Calculated properties

| crystal | system | method | remark | result |
|---|---|---|---|---|
| (0001) surface of β-Si3N4 with NH2 and NH coverages of 6.0 and 6.0 nm⁻² | surface N atom (bonded to 2 H and Si, and to B of the adsorbate; donating 2 H bonds to N; 0.1 Å below the adsorbate-free surface's top heavy atom) beside intact adsorbed BCl3, coverage = 0.67/nm2 | HSE06 ΔSCF on r²SCAN+rVV10 geometries | its lab check passed, but had no case like this | core-level N 1s binding energy (from the vacuum level of the adsorbate-free surface, calibrated to one measured line) 403.56 eV; core-level N 1s binding-energy shift (relative to the substrate's own line) 3.12 eV |
| bare Mo(110) slab | N atom (in C10H24MoN3; bonded to 2 C and Mo) of reacted Mo(NtBu)2(NMe2)2 (split into C10H24MoN3 (on Mo) and C2H6N (on Mo)), coverage = 0.65/nm2 | RPBE ΔSCF on r²SCAN+rVV10 geometries | its lab check passed, but had no case like this; other products may be lower | core-level N 1s binding energy (from the Fermi level, calibrated to one measured line) 398.01 eV |
| Ru(0001) with one hcp-bound O atom per four top-layer Ru atoms (2×2 periodicity) | N atom (bonded to H, C and N) of intact adsorbed benzotriazole, coverage = 0.99/nm2 | PBEsol ΔSCF on r²SCAN+rVV10 geometries | its lab check passed, but had no case like this | core-level N 1s binding energy (from the Fermi level, calibrated to one measured line) 400.57 eV |
| bare AlN(10-10) | surface N atom (bonded to H and 3 Al; level with the adsorbate-free surface's top heavy atom) beside reacted HF (split into F (on Al) and H (on N)), coverage 1.08 per nm² | HSE06 ΔSCF on r²SCAN+rVV10 geometries | its lab check passed, but had no case like this; other products may be lower | core-level N 1s binding energy (from the vacuum level of the adsorbate-free surface, calibrated to one measured line) 402.31 eV; core-level N 1s binding-energy shift (relative to the substrate's own line) 1.19 eV |
| amorphous InGaZnO4 bearing 6.9 OH groups per square nanometer | N atom (bonded to 3 Si; accepting an H bond from O) of intact adsorbed trisilylamine, coverage = 0.86/nm2 | r²SCAN ΔSCF on r²SCAN+rVV10 geometries | its lab check passed, but had no case like this; one small patch, and a learned potential made the glass; the surface is metastable, as it has a lower form; at best metastable, as a reacted form is lower | core-level N 1s binding energy (from the vacuum level of the adsorbate-free surface, calibrated to one measured line) 402.20 eV |
| bare CoSi2(111), ending in a Si-Co-Si trilayer | N atom (bonded to 2 H, and to Si and Co of the surface) of intact adsorbed NH2, coverage 0.91 per nm² | PBEsol ΔSCF on r²SCAN+rVV10 geometries | its lab check passed, but had no case like this | core-level N 1s binding energy (from the Fermi level, calibrated to one measured line) 398.83 eV |
| TiN(111) with a complete O monolayer at the would-be N positions and 1/3 ML of H bound to O | N atom (bonded to 3 Ti of the surface) of adsorbed atomic N, coverage = 1.08/nm2 | RPBE ΔSCF on r²SCAN+rVV10 geometries | its lab check passed, but had no case like this; an idealized termination; a bond of the surface opens | core-level N 1s binding energy (from the Fermi level, calibrated to one measured line) 395.97 eV; core-level N 1s binding-energy shift (relative to the substrate's own line) -1.25 eV |
| bare Co(0001) slab | N atom (in C6H6N; bonded to H and C, and to 2 Co of the surface) of the adsorbed product of the step aniline → NHPh* + H* (aniline dissociates at a bond to H), coverage = 1.19/nm2 | RPBE ΔSCF on r²SCAN+rVV10 geometries | its lab check passed, but had no case like this; the product may have lower forms | core-level N 1s binding energy (from the Fermi level, calibrated to one measured line) 398.17 eV |
| dehydrated amorphous SiO2 with strained, exposed Si sites and 1.4 free OH/nm² | N atom (in C6H16HfN2; bonded to 2 C and Hf) of reacted Hf(NEtMe)4 (split into C6H16HfN2 (on O and Si) and 2 × C3H8N (on Si)), coverage = 0.69/nm2 | PBEsol ΔSCF on r²SCAN+rVV10 geometries | its lab check passed, but had no case like this; one small patch, and a learned potential made the glass; the surface is metastable, as it has a lower form; other products may be lower | core-level N 1s binding energy (from the vacuum level of the adsorbate-free surface, calibrated to one measured line) 403.40 eV |
| hydroxylated monoclinic HfO2(-111), with 2.3 terminal OH and 2.3 bridging OH per nm² | N atom (bonded to 3 C; one of 2 alike) of intact adsorbed 1,3-dimethylimidazol-2-ylidene, coverage 0.76 per nm² | HSE06 ΔSCF on r²SCAN+rVV10 geometries | its lab check passed, but had no case like this | core-level N 1s binding energy (from the vacuum level of the adsorbate-free surface, calibrated to one measured line) 406.36 eV |
| Al2O3(0001) (α phase, clean surface) | N atom (in C8H24N4Ta; bonded to 2 C and Ta, and to Al of the surface; one of 2 alike) of reacted Ta(NMe2)5 (split into C8H24N4Ta (on Al and O) and C2H6N (on Al)), coverage = 0.73/nm2 | HSE06 ΔSCF on r²SCAN+rVV10 geometries | its lab check passed, but had no case like this; other products may be lower | core-level N 1s binding energy (from the vacuum level of the adsorbate-free surface, calibrated to one measured line) 404.42 eV |
| ZrO2(-111) (monoclinic, hydroxylated, bridging OH at 4.5 nm⁻²) | N atom (in C9H24HfN3; bonded to 2 C and Hf) of the adsorbed product of the step O-H* + Hf(NEtMe)4 → O-Hf(NEtMe)3* + HNEtMe, coverage = 0.75/nm2 | PBEsol ΔSCF on r²SCAN+rVV10 geometries | its lab check passed, but had no case like this; the product may have lower forms | core-level N 1s binding energy (from the vacuum level of the adsorbate-free surface, calibrated to one measured line) 402.28 eV |
| clean Si(100)-p(2×2) with buckled dimers | N atom (bonded to 2 C and Sn, and to Si of the surface) of intact adsorbed Sn(NMe2)4, coverage = 0.85/nm2 | r²SCAN ΔSCF on r²SCAN+rVV10 geometries | its lab check passed, but had no case like this; at best metastable, as a reacted form is lower | core-level N 1s binding energy (from the vacuum level of the adsorbate-free surface, calibrated to one measured line) 404.67 eV |
| MIM structure with a monoclinic HfO2(010) dielectric, TiN(001) electrodes and 3.7 × 10¹⁴ cm⁻² of excess O | N atom (bonded to 6 Ti at 2.10 to 2.14 Å; 3.0 Å from the defect's centre; 2.1 Å into the electrode from the electrode's outer plane) at O on N's site (4.2 Å into the electrode from the electrode's outer plane) in a stack | PBEsol ΔSCF on r²SCAN geometries | atoms' shifts narrowly missed their lab check; one small model of the interface | core-level N 1s binding energy (from the Fermi level, calibrated to one measured line) 397.46 eV; core-level N 1s binding-energy shift (relative to the mean line inside the electrode without the defect) 0.09 eV; initial-state part of the N 1s shift (relative to the mean line inside the electrode without the defect) 0.05 eV; final-state (screening) part of the N 1s shift (relative to the mean line inside the electrode without the defect) 0.04 eV |
| clean C54-TiSi2(001) | N atom (bonded to 2 H and C, and to Ti of the surface) of intact adsorbed aniline, coverage = 0.64/nm2 | PBEsol ΔSCF on r²SCAN+rVV10 geometries | its lab check passed, but had no case like this; the thin slab distorts; the surface is metastable, as it has a lower form; a bond of the surface opens | core-level N 1s binding energy (from the Fermi level, calibrated to one measured line) 400.86 eV |